HCl adsorbed on Cl-precovered Mo(110) with 5.3 Cl atoms per nm², surface cell area 1.12 nm² / rev-vdW-DF2 (remark: an adsorbed state may be short-lived) / shortest bond from adsorbate Cl to surface Mo: 2.63 Å / Cl-H bond length within the adsorbate: 1.37 Å